Simulation summary

Calculations on a neutral Ga monovacancy in GaInO₇Zn₄ (space group P6₃/mmc) (Ga-rich) with r2SCAN meta-GGA yield a unrelaxed formation energy of 9.58 eV.
Calculations on a neutral Si monovacancy in SiTa₄Te₄ (space group Pbam) (Si-rich) with r2SCAN+rVV10 yield a unrelaxed formation energy of 5.40 eV and a change of net moment of 0.0 μB.
With r2SCAN meta-GGA, we obtain for a neutral Ti monovacancy in NTi₂Zn MAX phase (Ti-rich) a unrelaxed formation energy of 3.90 eV and a change of net moment of 0.0 μB.
Calculations on a neutral Y monovacancy in GePdY (space group Imm2) (site 4d at 0 0.33 0.01, Y-rich) with r2SCAN meta-GGA yield a unrelaxed formation energy of 4.06 eV and a change of net moment of 0.0 μB.
With r2SCAN meta-GGA, we obtain for a neutral S monovacancy in Ag₂MgS₄Sn (space group P4̄2m) (S-rich) a unrelaxed formation energy of 2.77 eV and a change of net moment of 0.0 μB.
Calculations on a neutral Hf vacancy in Hf2Al (space group I4/mcm) (Hf-rich) with r2SCAN meta-GGA yield a unrelaxed formation energy of 4.18 eV.
With r2SCAN meta-GGA, we obtain for a neutral N vacancy in Zn4P6N12S (space group I-43m) (N-rich) a unrelaxed formation energy of 4.27 eV and a change of net moment of 1 μB.
With r2SCAN meta-GGA, we obtain for a neutral N monovacancy in baddeleyite-type tantalum oxide nitride (N-rich) a unrelaxed formation energy of 3.55 eV.